Computed values

cubic IrSc2Mg(1 1 0) surface [Fm-3m], t_film = 11.7 Å by PBEsol+SOC => DOS within ~0.2 eV of EF 0.954 states/eV per atom
cubic SnCr4S8(0 0 1) surface [F-43m], t_film = 5.0 Å by DFT (LDA) => DOS within ~0.2 eV of EF 0.552 states/eV per atom, electron spin polarization in an energy window around EF 87.41 %, maximum atom-resolved spin moment 2.898 μ_B
monoclinic Pd7Sc3(1 0 0) surface [C2/m], t_film = 7.0 Å by r2SCAN+SOC (remark: doubtful) => DOS within ~0.2 eV of EF 0.496 states/eV per atom
tetragonal Zn2PdTa(1 1 0) surface [P4/mmm], t_film = 4.1 Å by DFT-r2SCAN (remark: doubtful: the k-mesh, or the interpolation on it, may be too coarse) => DOS within ~0.2 eV of EF 0.662 states/eV per atom
hexagonal NiCo(11-20) surface [P-6m2], t_film = 6.1 Å by BEEF-vdW => DOS within ~0.2 eV of EF 1.409 states/eV per atom, electron spin polarization in an energy window around EF -79.95 %, maximum atom-resolved spin moment 1.941 μ_B
monoclinic Pt2La3Si4 [C2/m] by vdW-DF-cx => DOS within ~0.2 eV of EF 0.588 states/eV per atom
hexagonal Zn3PdPt2Zr3(10-10) surface [P-62m], t_film = 12.4 Å by DFT-PBEsol => DOS within ~0.2 eV of EF 0.697 states/eV per atom
rhombohedral Ni3Nb(0001) surface [R-3m], t_film = 19.2 Å by r2SCAN+rVV10 => DOS within ~0.2 eV of EF 0.463 states/eV per atom
monoclinic Al2GaCa2 [C2/m] by HSE03 => DOS within ~0.2 eV of EF 0.370 states/eV per atom
orthorhombic NiHfSi3(1 0 0) surface [Cmmm], t_film = 7.7 Å by r2SCAN+rVV10+SOC => DOS within ~0.2 eV of EF 0.355 states/eV per atom
orthorhombic Y4CN(1 1 0) surface [Imma], t_film = 10.0 Å by DFT-HSE06 => DOS within ~0.2 eV of EF 0.538 states/eV per atom
orthorhombic ordered Hf0.5Zr0.5Zn2(1 0 0) surface [Immm], t_film = 4.3 Å by OFR2 => DOS within ~0.2 eV of EF 1.278 states/eV per atom
orthorhombic Mo3W2V3(1 0 0) surface [Immm], t_film = 7.7 Å by r2SCAN+SOC => DOS within ~0.2 eV of EF 0.869 states/eV per atom
Nb2Te3 [C2/m], (010) surface, 7.3 Å film by MVS => DOS within ~0.2 eV of EF 0.389 states/eV per atom
monoclinic Al6Cu2NiPt(0 1 0) surface [Cm], t_film = 8.3 Å by DFT (LDA) => DOS within ~0.2 eV of EF 0.338 states/eV per atom
tetragonal Heusler SnRh2Fe(1 0 0) surface, t_film = 4.1 Å by DFT-HSE06 => DOS within ~0.2 eV of EF 0.503 states/eV per atom, electron spin polarization in an energy window around EF -20.16 %, maximum atom-resolved spin moment 3.698 μ_B
monoclinic Ni2Ir5Fe2(1 1 0) surface [C2/m], t_film = 10.6 Å by HISS (remark: not the ground state) => DOS within ~0.2 eV of EF 0.356 states/eV per atom, electron spin polarization in an energy window around EF -21.87 %, maximum atom-resolved spin moment 3.556 μ_B
trigonal CuNi3Co2(0001) surface [P-3m1], t_film = 12.1 Å by DFT-r2SCAN => DOS within ~0.2 eV of EF 0.931 states/eV per atom, electron spin polarization in an energy window around EF -65.31 %, maximum atom-resolved spin moment 1.986 μ_B
orthorhombic RuTiSi(1 0 0) surface [Pnma], t_film = 9.0 Å by DFT-PBEsol => DOS within ~0.2 eV of EF 0.806 states/eV per atom
Ru2PtAg [R3m], (11-20) surface, 5.4 Å film by DFT-r2SCAN => DOS within ~0.2 eV of EF 1.125 states/eV per atom
hexagonal Al3Ni2CoZr3 [P-62m] by MS-B86bl => DOS within ~0.2 eV of EF 0.682 states/eV per atom
SrNiCu2 [R-3m], (10-10) surface, 5.9 Å film by DFT-HSE06 (remark: doubtful) => DOS within ~0.2 eV of EF 0.398 states/eV per atom
Zn4PdPt, (100)-cut slab, ca. 8 Å thick, in the ordered crystal's own setting, outermost Zn sites occupied by Mg by DFT-PBEsol => DOS within ~0.2 eV of EF 0.312 states/eV per atom
Zr6CuTe2 [P-62m], (10-10) surface, 13.1 Å film by r2SCAN+SOC => DOS within ~0.2 eV of EF 1.119 states/eV per atom
trigonal ordered Hf0.5Zr0.5NbN2(11-20) surface [P3m1], t_film = 7.6 Å by DFT-HSE06 => DOS within ~0.2 eV of EF 0.324 states/eV per atom
tetragonal AlPrGe [I41md] by DFT-PBEsol (remark: doubtful) => DOS within ~0.2 eV of EF 2.763 states/eV per atom
tetragonal Cr7V(1 0 0) surface [I4/mmm], t_film = 6.0 Å by DFT-r2SCAN => DOS within ~0.2 eV of EF 1.071 states/eV per atom
tetragonal Nb3Ge2(1 0 0) surface [P4/mbm], t_film = 13.6 Å by DFT-HSE06 => DOS within ~0.2 eV of EF 0.375 states/eV per atom
monoclinic MnCuSrSe3(0 1 0) surface [P21/m], t_film = 3.9 Å by BEEF-vdW => DOS within ~0.2 eV of EF 0.395 states/eV per atom, electron spin polarization in an energy window around EF 100 %, maximum atom-resolved spin moment 3.623 μ_B
orthorhombic InBa(0 1 0) surface [Cmcm], t_film = 18.7 Å by DFT-r2SCAN (remark: doubtful) => DOS within ~0.2 eV of EF 0.337 states/eV per atom
tetragonal InTa3(1 1 0) surface [P4/mmm], t_film = 9.6 Å by DFT-PBEsol => DOS within ~0.2 eV of EF 0.833 states/eV per atom
Sc8Te [P-62m], (10-10) surface, 7.2 Å film by DFT-r2SCAN => DOS within ~0.2 eV of EF 1.413 states/eV per atom